Computed values

Ti2Sn3S4Se6 (space group No. 156)
functional: PET-OMat-S+D3(BJ) (machine-learned potential)
remark: without LO-TO splitting
maximum zone-center phonon frequency (no LO-TO splitting): 340 cm^-1

MgZnHg4Se4Te2 (space group No. 8)
functional: r²SCAN
remark: without LO-TO splitting
maximum zone-center phonon frequency (no LO-TO splitting): 262 cm^-1

PbBi2HfO6 (space group R3)
functional: r²SCAN
remark: doubtful: two programs disagree under PBEsol; without LO-TO splitting
maximum zone-center phonon frequency (no LO-TO splitting): 613 cm^-1

CdLaY (space group Cmcm)
functional: GGA-PBEsol
remark: without LO-TO splitting
maximum zone-center phonon frequency (no LO-TO splitting): 138 cm^-1

Lu2MoO6 (space group I-42m)
functional: HSE
remark: without LO-TO splitting
maximum zone-center phonon frequency (no LO-TO splitting): 991 cm^-1

BaNaAuF6 (barium sodium gold fluoride) (space group No. 5)
functional: GGA-PBEsol
remark: without LO-TO splitting
maximum zone-center phonon frequency (no LO-TO splitting): 624 cm^-1

Na4BaBi2 intermetallic (space group No. 166)
functional: vdW-DF-cx
remark: without LO-TO splitting
maximum zone-center phonon frequency (no LO-TO splitting): 186 cm^-1

NaMgAsO4 (space group No. 82), at p = 20 GPa
functional: PET-OMat-S (machine-learned potential)
remark: without LO-TO splitting
maximum zone-center phonon frequency (no LO-TO splitting): 858 cm^-1